rigid-ion Morse (force field) run on ordered SrZr0.5Ti0.5O3 (I4/m), (100) slab, d_slab = 8.3 Å finished: surface energy = 1.72 J m-2
PET-MAD-S 1.6 (machine-learned potential) run on ordered Sn0.4Ge0.6S0.4Te0.6 (Cm), (010) slab, d_slab = 4.1 Å finished: surface energy = 0.19 J m-2
MACE-MPA-0 (machine-learned potential) run on ordered AlAs0.5P0.5 (Pmc21), (010) slab, d_slab = 20.4 Å finished: surface energy = 0.63 J m-2
PBE run on ordered W0.5Mo0.5N (Imm2), (100) slab, d_slab = 4.3 Å finished: surface energy = 1.95 J m-2
vdW-DF2 run on CoNiAl2 intermetallic (P21), (001) slab, d_slab = 9.1 Å (remark: doubtful: it includes the strain energy of another functional's geometry) finished: surface energy = 2.02 J m-2
SevenNet-0 (machine-learned potential) run on ordered Ge0.5Si0.5O2 (P21/c), (010) slab, d_slab = 8.6 Å finished: surface energy = 0.85 J m-2
PBE run on hexagonal LiO (P63/mmc), (11-20) surface, 6.3 Å film finished: surface energy = 0.79 J m-2
PBE run on cubic BaF2, (111) slab, d_slab = 18.0 Å finished: surface energy = 0.28 J m-2; vs experimental value: surface energy 0.28 J/m² ((111) face, extrapolated to 0 K, cleavage or contact angle)
r²SCAN run on CrB-type ZrNi, (001) slab, d_slab = 12.2 Å (remark: doubtful: it includes the strain energy of another functional's geometry) finished: surface energy = 2.04 J m-2
r²SCAN run on α-quartz SiO2 (P3121), (0001) surface, 9.1 Å film (remark: doubtful: it includes the strain energy of another functional's geometry) finished: surface energy = 2.57 J m-2; vs experimental value: SiO2 (quartz, P3121): mean surface energy 0.78 J/m² (powder)
PET-MAD-S 1.6 (machine-learned potential) run on ordered NbW0.5Mo0.5 (Cmmm), (010) slab, d_slab = 6.8 Å finished: surface energy = 2.66 J m-2
PBE run on B2 CoAl (Pm-3m), (110) surface, 8.0 Å film (remark: doubtful: it includes the strain energy of another functional's geometry) finished: surface energy = 2.14 J m-2